DFT results

Formula  Symmetry  Functional  Result
RhFe₂Mn  I4/mmm  MACE-MPA-0 (machine-learned potential)  shear modulus (VRH average) 79.13 GPa; Hill Young's modulus E_H 199.1 GPa; elastic stiffness constant C11 231.5 GPa; elastic stiffness constant C12 106.0 GPa; elastic stiffness constant C13 106.8 GPa; elastic stiffness constant C33 156.0 GPa
CdHg2ZnSTe3  Amm2  PET-OMat-S (machine-learned potential)  shear modulus (VRH average) 13.67 GPa; Hill Young's modulus E_H 36.58 GPa; max. Γ phonon freq. (computed cell) 201.0 1/cm; energy relative to the composition-weighted average of Cd₃ZnSTe₃ and Hg₃ZnSTe₃ in their Amm2 forms 9.327 meV/atom; Poisson's ratio ν_H in the Hill approximation 0.338; polycrystalline P-wave velocity 2.956 km s⁻¹
Mo₃Ti₅  Pmm2  EAM (force field)  shear modulus (VRH average) 66.76 GPa; Hill Young's modulus E_H 175.3 GPa; Poisson's ratio ν_H in the Hill approximation 0.313; polycrystalline P-wave velocity 6.118 km s⁻¹; polycrystalline shear wave velocity 3.192 km s⁻¹; Debye temperature derived from elastic moduli 415.9 K
Pt₄MgY₃Sb₄  P-43m  PET-OMAD-S (machine-learned potential)  shear modulus (VRH average) 46.42 GPa; Hill Young's modulus E_H 121.0 GPa; max. Γ phonon freq. (computed cell) 219.8 1/cm; energy relative to the composition-weighted average of MgPtSb and YPtSb in their F-43m forms 23.44 meV/atom; Poisson's ratio ν_H in the Hill approximation 0.303; polycrystalline P-wave velocity 4.156 km s⁻¹
ZnAgAsSe₄  I-4  SevenNet-l3i5 (machine-learned potential)  shear modulus (VRH average) 11.08 GPa; Hill Young's modulus E_H 28.81 GPa; elastic stiffness constant C11 35.42 GPa; elastic stiffness constant C12 20.28 GPa; elastic stiffness constant C13 18.20 GPa; elastic stiffness constant C33 32.30 GPa
CuNi₃Ti₄  Pmmm  PET-OMat-S (machine-learned potential)  shear modulus (VRH average) 28.66 GPa; Hill Young's modulus E_H 80.78 GPa; Poisson's ratio ν_H in the Hill approximation 0.409; polycrystalline P-wave velocity 5.357 km s⁻¹; polycrystalline shear wave velocity 2.102 km s⁻¹; Debye temperature derived from elastic moduli 295.7 K
Ag₂PdY₃  P4/mmm  PET-OMat-S (machine-learned potential)  shear modulus (VRH average) 20.13 GPa; Hill Young's modulus E_H 55.02 GPa; elastic stiffness constant C11 82.87 GPa; elastic stiffness constant C12 58.00 GPa; elastic stiffness constant C13 62.83 GPa; elastic stiffness constant C33 87.04 GPa
TaGeAs  P3₂12  PET-OMat-S (machine-learned potential)  shear modulus (VRH average) 66.56 GPa; Hill Young's modulus E_H 173.2 GPa; max. Γ phonon freq. (computed cell) 221.3 1/cm; energy relative to the composition-weighted average of TaGe₂ and TaAs₂ in their P6222 forms 15.22 meV/atom; Poisson's ratio ν_H in the Hill approximation 0.301; polycrystalline P-wave velocity 4.641 km s⁻¹